First-principles data

[DFT (r2SCAN)] NiZr6Ge2 in P-62m, No. 189: mean atomic volume = 19.7 Å^3/atom
[r2SCAN+D3(BJ)] VWS4 in Pmma, No. 51, nanosheet, number of layers: 1: density of states N(E) averaged over approximately EF ± 0.2 eV = 0.439 states/eV per atom
[rev-vdW-DF2] AlIn3AsSb3 in P3m1, No. 156, substitutional P on the As site, 1 of 4 replaced: density of states N(E) averaged over approximately EF ± 0.4 eV = 0.072 states/eV per atom
[DFT (r2SCAN)] Rh2W3MoTi6 in I4mm, No. 107: density of states N(E) averaged over approximately EF ± 0.4 eV = 0.948 states/eV per atom, ΔH_mix relative to Ti3Mo2Rh (P4/mmm) and Ti3W2Rh (P4/mmm) = -0.186 meV/atom
[DFT (LDA)] SO3 in P21/c, Si substituting for S, 1 in 8: calculated largest energy gap near the Fermi level = 4.525 eV, calculated HOMO-LUMO gap = 0.238 eV
[hybrid DFT (HSE06)] Hf2TiO6 in P42/mnm, (001) surface, 18.7 Å film: calculated VBM–CBM gap = 4.11 eV
[vdW-DF-cx] SnAu3La3Mg2 in Amm2, No. 38: density of states N(E) averaged over approximately EF ± 0.2 eV = 0.633 states/eV per atom
[hybrid DFT (HSE06)] Cs2AsBr5 in I4mm, No. 107: calculated largest energy gap near the Fermi level = 3.541 eV, calculated HOMO-LUMO gap = 3.541 eV
[hybrid DFT (HSE06)] Pb4SnSSe4 in C2/m, (100) surface, 12.3 Å film: mean nearest-neighbour (NN) spacing = 2.813 Å, slab thickness between the outermost nuclei = 11.26 Å, minimum distance between any two atoms = 2.715 Å
[DFT (r2SCAN)] In2Pt9W in P4/mmm, No. 123, neutral Pt monovacancy (site 2 of 4), simulation box of 24 atoms: average outward relaxation of the first-neighbor shell around the defect = -0.042 Å, maximum host-atom displacement = 0.169 Å
[DFT (PBEsol)] Cd7S2Se3Te2 in Cm, No. 8, substitutional Cl on the Te site (site 1 of 2), 1 of 6 replaced: ΔE_sub = -0.26 eV
[TM] YB4 in P4/mbm (remark: doubtful: it includes the strain energy of another functional's geometry): formation energy per atom = -0.64 eV/atom [measured: formation enthalpy = -261.7 kJ/mol, or -0.5425 eV/atom (UB4 type, 298 K, reaction calorimetry with Pt)]
[DFT (r2SCAN)] Pd2Ge in P31m, No. 157, substitutional Bi on the Pd site (11-fold site), 1 of 18 replaced: density of states N(E) averaged over approximately EF ± 0.4 eV = 0.240 states/eV per atom
[DFT (r2SCAN)] (0 1 0) IrSi surface in P2_1/c, No. 14, film thickness 6.8 Å: density of states N(E) averaged over approximately EF ± 0.2 eV = 0.292 states/eV per atom
[PET-MAD-S 1.6 (machine-learned potential)] Ir2V3Nb2Zr in C2, No. 5: bulk modulus B0 = 182 GPa
[EV93] AlCuAg2Se4 in I-4, No. 82, substitutional Mg on the Cu site, 1 of 4 replaced: density of states N(E) averaged over approximately EF ± 0.4 eV = 0.587 states/eV per atom
[TPSS] SnSi9 in I-4, No. 82, neutral Sn self-interstitial, 30-atom supercell, Sn-rich conditions (remark: doubtful: it includes the strain energy of another functional's geometry): ΔEf = 4.10 eV
[hybrid DFT (HSE06)] Ge3N4 in I41/amd: calculated largest energy gap near the Fermi level = 3.455 eV, calculated HOMO-LUMO gap = 3.455 eV
[DFT (r2SCAN)] (10-10) Zn3Cu2Ni surface in P-3m1, No. 164, film thickness 10.6 Å: E_vac − EF = 4.43 eV
[DFT (PBEsol)] NiCrSrP2 in I-4m2, No. 119: density of states N(E) averaged over approximately EF ± 0.2 eV = 0.619 states/eV per atom, GH = 53.92 GPa, polycrystalline Young's modulus (Hill) = 134.8 GPa, C11 = 204.8 GPa, C12 = 63.86 GPa, C13 = 58.76 GPa
[DFT (r2SCAN)] Pd3AuCu4Sn4 in I4mm: mean atomic volume = 17.1 Å^3/atom
[HISS] MgZn2Te3 in I-4m2, (100) surface, 10.9 Å film: calculated VBM–CBM gap = 3.05 eV
[DFT (r2SCAN)] W2N3 in Cm, No. 8, substitutional Mn on the W site (site 1 of 3), 1 of 12 replaced: density of states N(E) averaged over approximately EF ± 0.4 eV = 0.291 states/eV per atom
[hybrid DFT (HSE06)] Al4In2P3Sb3 in P3m1, No. 156: formation energy per atom = -0.34 eV/atom
[r2SCAN+rVV10] (1 0 1) Co2BaB2 surface in I4/mmm, No. 139, film thickness 13.7 Å: E_vac − EF = 3.89 eV
[SevenNet-l3i5 (machine-learned potential)] TaYN2O in Pmc2_1, No. 26 (remark: without LO-TO splitting): top zone-centre optical mode = 805 cm⁻¹
[DFT (r2SCAN)] L12 Ru3Nb, substitutional Ni on the Ru site, 1 of 24 replaced: density of states N(E) averaged over approximately EF ± 0.4 eV = 1.018 states/eV per atom
[DFT (r2SCAN)] Y2ZnGa3 in P3m1, (11-20) surface, 8.7 Å film: calculated VBM–CBM gap = 0.00 eV
[HISS] Hf3S5Te in P3m1, No. 156, substitutional Sb on the Te site, 1 of 4 replaced: density of states N(E) averaged over approximately EF ± 0.4 eV = 0.124 states/eV per atom
[DFT (r2SCAN)] TaGaSr2O6 in Fm-3m, No. 225, neutral O monovacancy, pure-element reservoirs, 40-atom supercell: ΔEf = 5.84 eV
[LDA (VWN)] Ti2MoCo in P4/mmm: net spin moment = 0.00 Bohr magnetons per atom
[DFT (LDA)] (1 1 0) NaCl-type NpTe surface, film thickness 12.9 Å: surface energy = 1.18 J/m²